ωB97M-V without VV10//ωB97X-D3(BJ) run on gaseous Se(OH)(OMe), name: hydroxo(methoxo)selenium finished: dipole moment = 0.28 D